AsAuCuK₄P (No. 8) | N12 | directional harmonic mean hole mass ⟨1/mh*⟩⁻¹: 1.659 mₑ
Lu₂SeSi (No. 166), cell parameters taken from Sc₂SiSe | TM | density of states N(E) averaged over approximately EF ± 0.2 eV: 0.272 states/eV per atom | mean magnitude of the group velocity on the Fermi surface: 5.094 10⁵ m/s
AsSbSc₂ (No. 123), P2/m configuration, 67% heteroatomic pairs | DFT-r2SCAN | mass per unit volume: 5.143 g/cm³ | ⟨dNN⟩: 2.848 angstrom
chalcopyrite CuGaS₂ (No. 122), uniaxial [100] strain of +0.75% | DFT-PBEsol | electron effective mass m*: 0.13 mₑ [expt.: unstrained CuGaS2 (I-42d): electron mass 0.13 m_e (phase-shift-difference)]
NbO₆TaV (No. 8), ferromagnetic alignment | DFT-r2SCAN | largest on-site spin moment: 2.082 μ_B
InKS₂ (No. 5) | DFT-r2SCAN | computed minimum vertical band gap: 2.855 eV
SrCrF6 (R-3m) | DFT-HSE06 | largest on-site spin moment: 1.940 μ_B
C₆FI₂N₃O₆ (No. 5), pressurized to 0.5 GPa | rVV10 (remark: doubtful) | electron effective mass m*: 4.35 mₑ
BaHgIn (No. 194) | PBEsol+D3(BJ) | computed energy band gap: 0.00 eV
Lu5HfN6 (C2/m) | DFT-PBEsol | volume: 12.7 Å^3/atom
BaSn (No. 166) | DFT-HSE06 (remark: doubtful: it includes the strain energy of another functional's geometry) | E_form: -0.34 eV per atom
Pd3Ag2Pb (Cmmm) | DFT-PBEsol | volume: 16.6 Å^3/atom
Al₂IrSr₂ (No. 12) | r2SCAN+D3(BJ)-ATM+SOC | computed energy band gap: 0.00 eV
BaGaNi₂ (No. 194) | DFT-PBEsol (remark: without LO-TO splitting) | highest phonon wavenumber at q = 0 (without LO–TO splitting): 256 cm-1
SnPb2TeO4Br2 (Amm2), +2.4% biaxial strain in the (100) plane, other dimensions held | r2SCAN+SOC | electron effective mass m*: 0.37 mₑ
Ga₂HgRhSr (No. 123), cell parameters taken from SrCoHgGa₂ | DFT-r2SCAN | ⟨dNN⟩: 2.533 angstrom | average distance from the Rh site to its 6 nearest neighbors: 2.376 angstrom
CoNi₂Pt₃Si₃ (No. 44), uniaxial [001] strain of +0.5% | DFT-r2SCAN | density of states N(E) averaged over approximately EF ± 0.2 eV: 0.635 states/eV per atom | strain-induced change in total energy: 0.206 meV atom⁻¹ | longitudinal stress in uniaxial tension (+) or compression (−): 0.793 GPa
CaNO₂Ta (No. 123) | DFT-PBEsol | θD^el: 592.6 K
Al₄Co₅Nb₂Ni (No. 139) | HSE12s | computed energy band gap: 0.00 eV
TaCr2Mo8 (C2/m) | r2SCAN+rVV10 | E_form: 0.06 eV per atom
Al₂B₂Fe₂Pd (No. 65) | DFT-HSE06 | net magnetization: 0.54 Bohr magnetons per atom
Mg2Hg5S5Se2 (Cm) | DFT-PBEsol (remark: doubtful: the gap is so narrow that the bands may be crossed or inverted) | computed minimum vertical band gap: 0.030 eV
Mg₂O₄SnZn (No. 10) | M06-SX (remark: doubtful) | directional harmonic mean hole mass ⟨1/mh*⟩⁻¹: 1.234 mₑ
ZrIr2Si (Cmcm), -1.5% biaxial strain in the (010) plane | DFT-PBEsol | density of states N(E) averaged over approximately EF ± 0.2 eV: 0.564 states/eV per atom | strain-induced change in total energy: 10.41 meV atom⁻¹ | mean in-plane normal stress in the tension-positive convention: -7.294 GPa